Calculated properties

| Compound | Symmetry | Case | Theory | Remark | Result |
|---|---|---|---|---|---|
| reaction RhCp(CO)2* → Rh(CO)2* + (Cp)* on Rh(111) precovered with 10.2 O per nm² | - | slab cell with a surface area of 1.57 nm² | harmonic transition-state theory on rev-vdW-DF2 | this method missed its lab check on clean surfaces' barriers; the barrier may be far too high, as the path may not begin at the reactant's lowest pose; DFT didn't follow the whole path; may be too fast, as any rise to the separated fragments isn't counted | log10 of the forward rate constant in s⁻¹ at 200 °C -14.6; log10 of the forward rate constant in s⁻¹ at 300 °C -9.9; log10 of the forward rate constant in s⁻¹ at 400 °C -6.6; log₁₀ of the reaction probability per gas-surface collision at 300 °C, without blocking by the layer -9.4 |
| cubic BAs | F-43m | interstitial Zn, with the pure elements as reservoirs | HSE06 | a lower state may be missing; not checked against measurements | defect formation energy with E_F halfway between the VBM and CBM 5.65 eV; equilibrium charge state for a mid-gap Fermi level 2 e; formation energy (charge +2, Fermi level at VBM) 3.82 eV; formation energy (charge +1, Fermi level at VBM) 4.99 eV; formation energy (charge 0, Fermi level at VBM) 6.58 eV |
| CH2 adsorbed on Mo(111) | - | - | r2SCAN+rVV10//rev-vdW-DF2 | the same calculation in rev-vdW-DF2 missed its lab check | E_f (vs. CH₄(g), H₂(g)) 0.52 eV |
| indium gallium oxide (amorphous, 1 In per 1 Ga) | - | Ga atom (neighbours O at 1.81, 1.81 and 1.83 Å; nearest metal Ga at 3.04 Å; 1.98 Å from the defect) with the most spin in its sphere at an O vacancy (charge +1; the missing O was bonded to 2 In and 1 Ga; nearest metals Ga at 2.0 Å, In at 2.1 Å, In at 2.2 Å, Ga at 3.7 Å and In at 3.7 Å) | HSE06 on r2SCAN geometries | a learned potential made the glass; this form is never the stable one in HSE06 | l = 0 component of the spin population in the atom's PAW augmentation sphere 0.037 electrons; p spin population ρ_p inside the atom's PAW sphere 0.052 electrons; d contribution to the atomic spin moment inside the PAW sphere 0.010 electrons |
| MoO2Cl adsorbed on Si-terminated Mo5Si3(110) | - | - | detailed balance with unit sticking on rev-vdW-DF2 | this method missed its lab check on binding energies | log10(k_des/s⁻¹) at 200 °C -23.6; log10(k_des/s⁻¹) at 300 °C -16.1; log10(k_des/s⁻¹) at 400 °C -10.9 |
| Al adatom on Al/Pt-terminated fluorite PtAl2(110) | - | ideal truncation of the bulk crystal | RPBE + transition-state theory with r2SCAN vibrations | the same calculation in r2SCAN missed its lab check on pure metals' adatoms; this ideal face wouldn't be stable in equilibrium | log10 of the [1̄10]-direction defect diffusion coefficient in cm²/s at 300 °C -8.5 |
| tetragonal BaTiO₃ | - | W atom occupying a Ti lattice site (W_Ti) | r2SCAN | the perfect host is probably unstable at 0 K | shortest W–O bond length, q = +2 1.85 Å; distance of the W atom from the lattice site, charge +2 0.10 Å; shortest W–O bond length, q = +1 1.92 Å; distance of the W atom from the lattice site, charge +1 0.14 Å |
| the gas-phase dissociative ionization e⁻ + POF2 → PF2⁺ + O + 2 e⁻ | - | - | B2GP-PLYP-D3(BJ)//ωB97X-D3(BJ) | not checked against measurements | thermochemical threshold at 0 K 13.93 eV |